First-principles data

## MgZrRhTl (F4̄3m)
r2SCAN+rVV10 results
atomic volume: 18.1 Å^3/atom

## AgNO3 (R3c)
HSE06 results
computed energy gap: 3.53 eV